DFT results

Within vdW-DF-cx, Al4N3P [Amm2] is found to have a density of states N(E) averaged over approximately E_F ± 0.2 eV of 0.062 states/eV per atom.
ZrTi4N5 [Immm] (ε_biax = +2% in the (001) plane, all other strains zero) was studied in r²SCAN, where its density of states N(E) averaged over approximately E_F ± 0.2 eV equals 0.442 states/eV per atom, its strain energy per atom equals 15.77 meV per atom and its average in-plane stress (σ_xx + σ_yy)/2 (tensile > 0) equals 12.33 GPa.
InNaO [P4/mmm] (+1% biaxial strain in the (001) plane) was studied in GGA-PBEsol, where its density of states N(E) averaged over approximately E_F ± 0.2 eV equals 0.219 states/eV per atom, its Fermi velocity averaged over the Fermi surface equals 5.760 10⁵ m/s, its strain energy per atom equals 0.764 meV per atom and its average in-plane stress (σ_xx + σ_yy)/2 (tensile > 0) equals 0.875 GPa.
TaNb2VN4 [R3m] was studied in DFT-LDA, where its density of states N(E) averaged over approximately E_F ± 0.2 eV equals 0.607 states/eV per atom.